[r²SCAN] amorphous gallium zinc oxide with an atomic Ga:Zn ratio of 1:2, O atom (bonded to 1 Ga and 3 Zn; 3.59 Å from the defect) at interstitial H (charge -1; as H on metal; nearest metals Ga at 1.5 Å, Ga at 2.6 Å, Zn at 2.9 Å, Zn at 3.0 Å and Ga at 3.1 Å) (remark: not checked against measurements; a learned potential made the glass; usually not the lowest form at this charge; includes a lasting rearrangement of the glass; without the cell's charged background, about 0.2 eV higher per unit of positive charge; with the core hole its sign may differ): O 1s binding energy shift without final-state effects, relative to the O average in the defect-free film = 0.38 eV, O 1s BE shift (initial state only, same atom, defective minus pristine) = -0.02 eV
[transition-state theory on PBEsol with r2SCAN+rVV10's prefactor] one Ag atom adsorbed on the Al(111) slab with an applied equibiaxial tensile strain of 1.5% (remark: not checked against measurements; only a scale, as the barrier is under 3 kT): single-path hopping rate in the most favorable direction at 25 °C = 1.3e+11 s⁻¹, single-path hopping rate in the most favorable direction at 100 °C = 2.2e+11 s⁻¹, single-path hopping rate in the most favorable direction at 250 °C = 3.7e+11 s⁻¹, single-path hopping rate in the most favorable direction at 400 °C = 5e+11 s⁻¹
[HSE06 on r2SCAN geometries] amorphous indium gallium oxide with an atomic In:Ga ratio of 3:1, O atom (bonded to 1 In and 2 Ga; 3.26 Å from the defect) at interstitial H (charge -1; as a hydroxyl; nearest metals In at 2.5 Å, In at 2.5 Å, In at 2.6 Å, In at 2.8 Å and In at 3.2 Å) (remark: such values missed their lab check; a learned potential made the glass; metals trap two of the electrons, and in HSE06 such forms are almost never as stable as charge +1; includes a lasting rearrangement of the glass): NQCC C_Q for ¹⁷O = 6.42 MHz
[harmonic transition-state theory on r2SCAN+rVV10//rev-vdW-DF2] bond-breaking step CH₃OH* → CH₃O* + hydrogen adatom on molybdenum (110) with a preadsorbed C₆H₆ density of 1.7 nm⁻², 1.75 nm² cell (remark: the same calculation in rev-vdW-DF2 missed its lab check on clean surfaces' barriers): log10(kf/s⁻¹) at 200 °C = 11.1, log10(kf/s⁻¹) at 300 °C = 11.4, log10(kf/s⁻¹) at 400 °C = 11.6, common logarithm of the rate constant of the back reaction in s⁻¹ per site, at 300 °C and unit coverages = -3.5
[ωB97M-V/SMD//B3LYP-D4] attack of HF₂⁻, accompanied by NH₄⁺, that cleaves the Si–O bond of Si(OSiH₃)(OH)₂-OH (a molecular model of SiO₂) in water, 3 further explicit waters, etchant at 1 mol/L, its parts already together, associative path (remark: this method missed its lab check): Gibbs free energy barrier at 25 °C (largest rise from the reactants or any preceding minimum) = 46.2 kJ/mol, common logarithm of the transition-state theory (TST) rate per bond per second with 1 molar pre-associated etchant at 25 °C = 4.7
[binary-encounter-Bethe (BEB) theory on G0W0 levels//ωB97X-D3(BJ)] gaseous PtO, name: platinum monoxide (remark: not checked against measurements): total electron-impact ionization cross section at 70 eV = 8.31 Å², total electron-impact ionization cross section at 100 eV = 8.21 Å², total electron-impact ionization cross section at 200 eV = 6.77 Å², total electron-impact ionization cross section at 500 eV = 4.14 Å², total electron-impact ionization cross section at 1000 eV = 2.55 Å²
[transition-state theory with Eckart tunneling on PBE0-D3(BJ)//ωB97X-D3(BJ)] the gas-phase protolysis W(NH2)Cl5 + NH3 → W(NH2)2Cl4 + HCl (remark: the same calculation in ωB97M-V missed its lab check on rates): log10(k∞/cm³ molecule⁻¹ s⁻¹) at 100 °C = -18.1, log10(k∞/cm³ molecule⁻¹ s⁻¹) at 200 °C = -17.3, log10(k∞/cm³ molecule⁻¹ s⁻¹) at 300 °C = -16.8, log10(k∞/cm³ molecule⁻¹ s⁻¹) at 400 °C = -16.3
[DD-r2SCAN] wurtzite GaN, In dopant on a Ga site paired with a Fe dopant on a Ga site, net spin 5 μB at charge 0 and 4 μB at charge -1, in a metastable form at charge -1 (remark: such values missed their lab check): free-to-bound emission linewidth at 0 K (hole capture in charge state -1) = 0.46 eV
[DD-RSH-CAM] Pb2ZrTiO6 (space group R3m), Pd on Zr's site (remark: less sure for a partly filled d or f shell): (0/2-) charge transition level above the VBM = 1.44 eV, (0/2-) charge transition level below the CBM = 2.97 eV, (2-/3-) charge transition level above the VBM = 2.54 eV, (2-/3-) charge transition level below the CBM = 1.88 eV, (3-/4-) charge transition level above the VBM = 2.92 eV, (3-/4-) charge transition level below the CBM = 1.50 eV
[r²SCAN] InP (space group F-43m, no. 216), ordered alloy with antimony at a site fraction x = 1/8 on the phosphorus sublattice, neutral In8P7Sb cell of symmetry F-43m, in shear on (111) along [11-2], other stresses relaxed: length of the most stretched In–Sb bond at 17.5% shear strain = 2.749 Å, length of the most stretched In–Sb bond at 21% shear strain = 2.760 Å, length of the most stretched In–Sb bond at 24.5% shear strain = 2.772 Å, length of the most stretched In–Sb bond at 28% shear strain = 2.787 Å, length of the most stretched In–Sb bond at 29.8% shear strain = 2.796 Å, length of the most stretched In–Sb bond at 31.5% shear strain = 2.812 Å
[PBEsol ΔSCF on r2SCAN+rVV10 geometries] hydroxylated hexagonal La2O3(0001), with 10.0 OH per nm², surface O atom (bonded to 3 La, and to Si of the adsorbate; 0.1 Å below the adsorbate-free surface's top heavy atom) beside reacted SiMe3Cl (split into C3H9Si (on O) and Cl (on La)), coverage 0.83 per nm² (remark: its lab check passed, but had no case like this; one of several forms of this termination; the surface is metastable, as it has a lower form; other products may be lower; a little less sure, as it converged slowly): EB(O 1s) (adsorbate-free surface E_vac = 0, calibrated to one experimental line) = 533.86 eV
[r²SCAN] α-Al₂O₃, Ta at an interstitial site, in its lowest form at each charge (remark: the same atoms are lower as another defect; a doubtful state; the supercell may bias an open shell's anisotropy; not checked against measurements): lowest diagonal component of the elastic dipole tensor in its principal axes, for charge state +4 and a Fermi level at the valence band edge (positive if it swells the crystal) = 27.1 eV, middle eigenvalue of the elastic dipole tensor, charge state +4, EF at the valence band maximum (positive for lattice expansion) = 27.1 eV, highest elastic dipole principal value for the defect with charge +4, Fermi level at the top of the valence band (expansion positive) = 67.3 eV
[HISS] V_Al near the SiO₂/Al₀.₂₅Ga₀.₇₅N interface on the polar faces of Al₀.₂₅Ga₀.₇₅N, 1.4 Å into the Al0.25Ga0.75N from interface 2, the N face, (000-1), of Al0.25Ga0.75N against SiO2, at a site bonded to 4 N (remark: one site in one model; shallow levels aren't counted; the defect moves or rebonds away from this site; includes a wider rearrangement of the stack): lowest-energy charge state with the Fermi level at the Al₀.₂₅Ga₀.₇₅N valence band edge = 4 e, thermodynamically stable charge state at EF = E_CBM in Al₀.₂₅Ga₀.₇₅N = -3 e
[LDA] Y/Ta-codoped Hf₀.₅Zr₀.₅O₂ in the antipolar Pbca phase, 6.25 cation% Y and 6.25 cation% Ta, clamped to the polar phase's (001) plane at -2% biaxial strain, in its own lowest orientation, one quasi-random Hf14Zr14Y2Ta2O64 cell (remark: not checked against measurements): smallest pseudocubic lattice constant = 4.907 Å, middle pseudocubic lattice parameter = 5.098 Å, longest pseudocubic lattice constant = 5.202 Å
[rev-vdW-DF2] CO₂ adsorbate on the CoAl(110) slab with mixed Al–Co termination and a pre-existing adlayer of 6.6 CO units per nm², 0.91 nm² cell (remark: this method missed its lab check on clean surfaces; the layer rearranges into a higher form than its reference, and a lower one may exist): chemisorption or physisorption energy (negative if bound) = -0.65 eV, weakening of adsorption relative to the clean surface (positive if weaker) = 0.25 eV
[PBEsol on HSE06 geometries] model of the nitrided SiO₂–4H-SiC(11-20) interface, interstitial H (charge -1; 3.8 Å into the 4H-SiC from the interface; nearest its centre are H at 0.0 Å, Si at 1.8 Å and Si at 1.8 Å) in a stack (remark: atoms' shifts narrowly missed their lab check; one small model of the interface): change in Si 2p binding energy on introducing the defect (initial-state model, 3-atom average at 3.6 Å from the defect centre) = -0.43 eV
[B3LYP-D4/C-PCM] aqueous cleavage of the Ge-Ge bond of Ge(OGeH3)3-GeH3 (a cluster model of germanium under its native oxide) by HF, 3 further explicit waters, etchant at 1 mol/L, associative path (remark: this method missed its lab check; ωB97M-V's barriers for Ge and SiGe are far above those from measured etch rates): Gibbs free energy rise ΔG (25 °C, between the two barrier-defining points of ωB97M-V) = 166.3 kJ/mol
[binary-encounter-Bethe (BEB) theory on Hartree-Fock orbitals with an ωB97M-V threshold] gaseous Co(NMe2), name: (dimethylamido)cobalt (remark: not checked against measurements; its ionization threshold is unsure; a ground state's spin is unsure; spin-contaminated): electron energy at the ionization cross section maximum = 83 eV
[HSE06] monoclinic HfO₂, Pd dopant on a Hf site, charge +2, spin 1, about C1 symmetry: total spin population on the Hf atoms = -0.05 electrons, total spin population on the O atoms = 1.99 electrons, total spin population on the Pd atoms = 0.06 electrons
[CCSD(T)//ωB97X-D3(BJ)] gas-phase dissociative electron attachment e⁻ + MnCp(OH) → MnCp + OH⁻ (remark: not checked against measurements): thermochemical reaction threshold ΔE(0 K) = 2.43 eV
[r2SCAN-D4//ωB97X-D3(BJ)] gas-phase abstraction Pt(MeCp)(CH3)3 + CF3 → Pt(MeCp)(CH2)(CH3)2 + CHF3 (remark: the same calculation in ωB97M-V missed its lab check on transition metals' reaction enthalpies): ΔrH(298 K) = -25.8 kJ/mol
[ωB97M-V//ωB97X-D3(BJ)] the gas-phase dissociative electron attachment e⁻ + Ta(CH2SiMe3)Cl4 → TaCl4⁻ + CH2SiMe3 (remark: not checked against measurements; a ground state's spin is unsure): thermochemical reaction threshold ΔE(0 K) = 0.63 eV
[HSE06 on r2SCAN+rVV10 geometries] 6-layer stack of MoS₂ in AbA CaC AbA CaC AbA BcB stacking, sites lettered from the bottom, anions in capitals (remark: not checked against measurements): change in average atomic-site electrostatic potential from layer 1 to layer 2 (numbered from the bottom up) = 55.9 mV, change in average atomic-site electrostatic potential from layer 2 to layer 3 (numbered from the bottom up) = -49.5 mV, change in average atomic-site electrostatic potential from layer 3 to layer 4 (numbered from the bottom up) = 49.9 mV, change in average atomic-site electrostatic potential from layer 4 to layer 5 (numbered from the bottom up) = -51.0 mV, change in average atomic-site electrostatic potential from layer 5 to layer 6 (numbered from the bottom up) = -56.7 mV
[ωB97M-V//r2SCAN+rVV10] α-AlF₃ (11-20), ligand transfer F* + HI → I* + HF, which hands I to a top Al atom (originally bonded to 5 F), 1.39 nm² cell (remark: not checked against measurements): energy of the most strongly bound state found relative to the separated reactants = -0.94 eV, ΔEr from the lowest-energy bound state found to the separated products = 1.25 eV